DFT results

AlCs6Sb3 [P21/m], (010) face, 9.7 Å thick | HSE12s | calculated band gap: 0.42 eV
Cu3AuPd2 [P4/mmm], Zn substituting for Pd (ZnPd), substituted fraction x = 1/8 | DFT-r2SCAN | a-axis lattice constant: 3.056 Å | cell parameter along the c axis: 8.711 Å | average distance from the dopant site to its 14 nearest neighbors: 2.742 Å | ΔV/V (per-atom volumes): -0.460 %
beryllium diphosphide [C2/c], Pb substituting for P (PbP) (site 1 of 5), substituted fraction x = 1/16 | r2SCAN+rVV10 (remark: doubtful) | net spin magnetization integrated over the cell: 0.086 μ_B | largest single-site spin moment (m_max): 0.011 μ_B
HfPt9Zn2 [P4/mmm], Au substituting for Pt (site 3 of 4), 1 in 18 | HSEsol | density of states N(E) averaged over approximately EF ± 0.4 eV: 0.503 states/eV per atom
Zn3S2Te [R3m], Mg substituting for Zn (next to 3 S and 1 Te), 1 in 12 | PBE0-1/3 | calculated max. energy gap near EF: 2.658 eV | calculated gap between the highest occupied and lowest unoccupied levels: 2.658 eV
CdPb4S5 [I4/m] | DFT-PBEsol | bulk modulus K: 60 GPa
Pt2Hf2S3Se5 [Cm], nanosheet, 2L | HSE06+D3 (remark: doubtful) | electron affinity χ: 4.71 eV
zinc oxide [Pbca], (010) face, 9.6 Å thick | DFT-HSE06 | calculated band gap: 2.90 eV; vs experiment: bulk ZnO (phase not stated): band gap = 3.2 eV (near room temperature)
L21 InCu2Y, (110) face, 6.9 Å thick | DFT-r2SCAN | density of states N(E) averaged over approximately EF ± 0.2 eV: 0.550 states/eV per atom
MoW, slab model of the (111) surface, thickness ~7 Å, Nb replacing the outermost W atoms | DFT-PBEsol | mean distance to the closest neighbouring atom: 2.620 Å | vertical distance between the top and bottom atoms: 6.121 Å | nearest-neighbour distance from a substitution site to the rest of the slab: 2.634 Å
RuBC [Amm2] | vdW-DF3-opt1 | volume: 9.0 A^3/atom
Mo4NbSSe9 [Cm], nanosheet, 1L | r2SCAN+D3(BJ) | calculated band gap: 0.00 eV
8H-SiC [P63mc], Nb substituting for Si (site 2 of 4), 4.17% Nb | PBEsol+DMFT | max. long-lived d moment (PM state): 0.345 μ_B | largest instantaneous d-shell magnetic moment: 1.640 μ_B
Sr3SeS2 [P-3m1] | DFT-r2SCAN (remark: doubtful) | electron band mass: 0.41 m0
Y8Si5As [I-4], neutral missing Si atom (VSi) (site 2 of 2), 28-atom supercell, referenced to the pure elements | DFT-HSE06 (remark: doubtful: it includes the strain energy of another functional's geometry) | energy of formation: 2.83 eV
Sn2Ge3SeTe4 [R3m], (11-20) surface, 4.3 Å film | DFT-HSE06 | calculated band gap: 1.40 eV
cadmium indium selenide [I-42m] | SCAN+rVV10 | calculated max. energy gap near EF: 1.171 eV | calculated gap between the highest occupied and lowest unoccupied levels: 1.171 eV; vs experiment: CdIn2Se4 (α, P-42m): band gap = 1.51 eV (indirect, absorption edge)
cadmium selenide [Fm-3m], I substituting for Se (ISe), substituted fraction x = 1/16 | r2SCAN+D3(BJ)-ATM+SOC (remark: doubtful: it includes the strain energy of another functional's geometry) | ΔE_sub: 0.12 eV
Ti5P3 [P63/mcm], neutral H at an interstitial site (H_{i}), 32-site supercell, μ_P at the P-rich limit | DFT-HSE06 (remark: doubtful: it includes the strain energy of another functional's geometry) | energy of formation: -0.37 eV
Al4CoRh5 [P4/mmm] | PET-OMat-S (machine-learned potential) (remark: without LO-TO splitting) | ω_max(Γ): 391 cm⁻¹
Pd2Mo3N [P4132], (001) face, 5.1 Å thick | r2SCAN+SOC (remark: doubtful: it includes the strain energy of another functional's geometry) | γ_surf: 2.78 J m⁻²
CdMgTe2 [Cm], (010) face, 11.4 Å thick | DFT-HSE06 | electron affinity χ: 3.38 eV
Sr5MgZn2 [Fmmm], Zr substituting for Sr (9-fold site), 1 in 20 | DFT-PBEsol | a-axis lattice constant: 12.08 Å | b: 12.14 Å | cell parameter along the c axis: 15.48 Å | average distance from the dopant site to its 9 nearest neighbors: 3.348 Å | ΔV/V (per-atom volumes): -3.147 %
ZnPd2CoSc4 [R-3m], (10-10) face, 4.0 Å thick | r2SCAN+rVV10 | electron work function: 3.16 eV
hexagonal zirconium monoxide [P-62m], Pt substituting for Zr (PtZr) (6-fold site), substituted fraction x = 1/27 | DFT-HSE06 | density of states N(E) averaged over approximately EF ± 0.4 eV: 0.174 states/eV per atom
L12 Pd3Ti, Na substituting for Ti (NaTi), 25% Na substitution | MS-PBEl (remark: doubtful: the average over energy may be far from the value at the Fermi level itself, and can even change the other way) | density of states N(E) averaged over approximately EF ± 0.4 eV: 0.649 states/eV per atom
ScMnGe [P4/nmm] | PET-OMat-S (machine-learned potential) | bulk modulus K: 102 GPa
Ti2PtSi2 [P4/mbm] | PET-MAD-S 1.6 (machine-learned potential) | volume: 14.8 A^3/atom
In2PdSr2 [C2/m], (001) face, 11.0 Å thick | DFT-HSE06 (remark: doubtful) | density of states N(E) averaged over approximately EF ± 0.2 eV: 0.563 states/eV per atom
ilmenite nickel titanate, Rh substituting for Ni (RhNi), substituted fraction x = 1/8 | DFT-r2SCAN (remark: not the ground state; doubtful) | average distance from the dopant site to its 6 nearest neighbors: 2.081 Å
Al5Co6Ti [Cmmm], neutral missing Al atom (VAl) (site 3 of 3), 36-atom supercell | DFT-r2SCAN | mean outward relaxation of the nearest neighbours around the defect: -0.002 Å | maximum change in position of a host atom: 0.043 Å
RuSr2KO5 [Immm], (010) face, 6.1 Å thick | DFT-r2SCAN (remark: not the ground state) | electron affinity χ: 3.40 eV